First-principles data

PBE0-D3(BJ) gives the gas-phase reaction WOI3 → WI3 + O (remark: not checked against measurements) a reaction enthalpy at 298 K of 661.4 kJ/mol and a molar reaction entropy at 298 K, 1 bar of 128 J/(mol K).

r2SCAN-D4//PBE0-D3(BJ) gives the gas-phase reaction Al(CH3)ClF → AlClF + CH3 (remark: not checked against measurements) a reaction enthalpy at 298 K of 326.8 kJ/mol.

PBE0-D3(BJ)//ωB97X-D3(BJ) predicts that the formation of Mo(OH)Cl₄I from MoOCl₄ and HI via gas-phase addition (remark: not checked against measurements) has an enthalpy of reaction at 298 K of 59.6 kJ/mol.

PBE0-D3(BJ) predicts that the gas-phase reaction SeH(OiPr) → SeH(OH) + propene (remark: not checked against measurements) has a reaction enthalpy at 298 K of 80.1 kJ/mol and a ΔS of reaction at T = 298 K and p = 1 bar of 173 J/(mol K).

ωB97M-V//ωB97X-D3(BJ) gives the bimolecular gas-phase exchange Co(CH₂CHCH₂)(CO)₃ + SiH₂Cl₂ → CoCl(CO)₃ + SiH₂ClCH₂CHCH₂ (remark: not checked against measurements) an enthalpy of reaction at 298 K of 2.4 kJ/mol, a Gibbs free energy of the products relative to the reactants at 100 °C and 1 bar of -19.1 kJ/mol, a Gibbs free energy of the products relative to the reactants at 200 °C and 1 bar of -24.0 kJ/mol, a Gibbs free energy of the products relative to the reactants at 300 °C and 1 bar of -28.9 kJ/mol and a Gibbs free energy of the products relative to the reactants at 400 °C and 1 bar of -33.6 kJ/mol.

r2SCAN+rVV10//PBE0-D3(BJ) gives the gas-phase reaction Al(CH3CH(CH2)CH3)2Cl → AlH(CH3CH(CH2)CH3)Cl + CH3C(CH2)CH3 (remark: the same calculation in ωB97M-V missed its lab check) a reaction enthalpy at 298 K of 112.7 kJ/mol.

PW6B95-D3(BJ)//ωB97X-D3(BJ) predicts that the gas-phase reaction Al(CH3)3 + SiF(OH)(OSiH3)2 → Al(OSiF(OSiH3)2)(CH3)2 + CH4 (second reactant: a molecular model of a silanol beside a fluoride; surface modeled: silica) (remark: not checked against measurements; the new group bends back onto the metal, which a surface may not allow) has an enthalpy of reaction at 298 K of -186.3 kJ/mol.

r2SCAN-D4//PBE0-D3(BJ) gives the gas-phase reaction WOF2 → WF2 + O (remark: not checked against measurements; the program warned about an electronic state; spin-orbit coupling is treated only roughly; a ground state's spin is unsure) a reaction enthalpy at 298 K of 780.7 kJ/mol.

optB88-vdW//PBE0-D3(BJ) gives the gas-phase reaction CH3CH2NHCH3 → CH3NH2 + C2H4 (remark: not checked against measurements) a reaction enthalpy at 298 K of 77.6 kJ/mol.

r2SCAN-D4//PBE0-D3(BJ) predicts that the gas-phase reaction SiH3(NEtMe) → SiH4 + MeN=CHMe (remark: not checked against measurements) has a reaction enthalpy at 298 K of 112.6 kJ/mol.

PW6B95-D3(BJ)//ωB97X-D3(BJ) gives the gas-phase reaction Si(CH3)3(OCH3) + Si(OH)2(OSiH3)2 → Si(CH3)3(OSi(OH)(OSiH3)2) + CH3OH (second reactant: a molecular model of a geminal silanol; surface modeled: silica) (remark: not checked against measurements) an enthalpy of reaction at 298 K of -27.0 kJ/mol.

ωB97M-V//ωB97X-D3(BJ) predicts that the gas-phase reaction MoCl5 + cyclo[OSiH2OSiH2OSiH2] → Mo(OSiH2OSiH2OSiH2Cl)Cl4 (second reactant: a molecular model of a siloxane ring of three Si; surface modeled: silica) (remark: not checked against measurements; the new group bends back onto the metal, which a surface may not allow; the bond is only partly broken in the product) has an enthalpy of reaction at 298 K of -52.9 kJ/mol, a Gibbs free energy of the products relative to the reactants at 100 °C and 1 bar of 11.8 kJ/mol, a Gibbs free energy of the products relative to the reactants at 200 °C and 1 bar of 29.0 kJ/mol, a Gibbs free energy of the products relative to the reactants at 300 °C and 1 bar of 46.0 kJ/mol and a Gibbs free energy of the products relative to the reactants at 400 °C and 1 bar of 62.7 kJ/mol.

PBE0-D3(BJ) gives the gas-phase reaction Hf(NMe2)3(OtBu) → Hf(NMe2)3(OH) + Me2C=CH2 (remark: not checked against measurements) a reaction enthalpy at 298 K of 78.5 kJ/mol and a ΔS of reaction at T = 298 K and p = 1 bar of 190 J/(mol K).

ωB97M(2)//PBE0-D3(BJ) gives the gas-phase reaction InH2(vinyl) → InH + C2H4 (remark: not checked against measurements) a reaction enthalpy at 298 K of -11.7 kJ/mol.

PBE0-D3(BJ)//ωB97X-D3(BJ) gives the RuF₄ + HF abstraction channel of the gas-phase H + RuF₅ reaction (remark: the same calculation in ωB97M-V missed its lab check on transition metals' reaction enthalpies) an enthalpy of reaction at 298 K of -304.2 kJ/mol.

ωB97M-V//PBE0-D3(BJ) predicts that the gas-phase reaction CH2CHCHCHCCH → CH2CCHCHCCH + H has a reaction enthalpy at 298 K of 394.0 kJ/mol.

ωB97M-V//ωB97X-D3(BJ) gives the gas-phase formation of WO₂(HCOO)Cl and HCl from WO₂Cl₂ and HCOOH by protonolysis (remark: this method missed its lab check on transition metals' reaction enthalpies) an enthalpy of reaction at 298 K of 12.2 kJ/mol, a Gibbs free energy of the products relative to the reactants at 100 °C and 1 bar of 22.2 kJ/mol, a Gibbs free energy of the products relative to the reactants at 200 °C and 1 bar of 25.0 kJ/mol, a Gibbs free energy of the products relative to the reactants at 300 °C and 1 bar of 27.6 kJ/mol and a Gibbs free energy of the products relative to the reactants at 400 °C and 1 bar of 30.1 kJ/mol.

PW6B95-D3(BJ)//ωB97X-D3(BJ) predicts that the gas-phase oxidative addition Ru(C2H5)Cp(CO) + SiH2Cl2 → RuH(SiHCl2)(C2H5)Cp(CO) (remark: the same calculation in ωB97M-V missed its lab check on transition metals' reaction enthalpies; the bond is only partly broken in the product) has an enthalpy of reaction at 298 K of -111.1 kJ/mol.

PBE0-D3(BJ)//ωB97X-D3(BJ) gives the gas-phase formation of Co(CH₃O)(CO)₃ and CH₃CHCH₂ from Co(CH₂CHCH₂)(CO)₃ and CH₃OH by protonolysis (remark: the same calculation in ωB97M-V missed its lab check on transition metals' reaction enthalpies) an enthalpy of reaction at 298 K of 38.0 kJ/mol.

r2SCAN-D4//ωB97X-D3(BJ) predicts that the gas-phase ligand exchange Al(CH3CH(CH3)O)(CH3)2 + SiH2Cl2 → Al(CH3CH(CH3)O)(CH3)Cl + SiH2ClCH3 (remark: not checked against measurements) has an enthalpy of reaction at 298 K of -81.2 kJ/mol.

ωB97M-V//PBE0-D3(BJ) gives the gas-phase reaction TaF5 + H2O → TaF4(OH) + HF (remark: not checked against measurements) a reaction enthalpy at 298 K of 24.5 kJ/mol, a ΔG (298 K, 1 bar) of 22 kJ/mol, a ΔG (500 K, 1 bar) of 20 kJ/mol and a ΔG (700 K, 1 bar) of 18 kJ/mol.

rev-vdW-DF2//PBE0-D3(BJ) predicts that the gas-phase reaction Al(CH3)2F → Al(CH2)F + CH4 (remark: not checked against measurements) has a reaction enthalpy at 298 K of 273.7 kJ/mol.

ωB97M(2)//PBE0-D3(BJ) predicts that the gas-phase reaction CH3CHCCCH2 → CH3CCCCH + H2 (remark: not checked against measurements) has a reaction enthalpy at 298 K of 121.4 kJ/mol.

PBE0-D3(BJ)//ωB97X-D3(BJ) predicts that the gas-phase protolysis MoF6 + (CH3)2NNH2 → Mo(CH3N(CH3)NH)F5 + HF (remark: the same calculation in ωB97M-V missed its lab check on transition metals' reaction enthalpies) has an enthalpy of reaction at 298 K of -53.2 kJ/mol.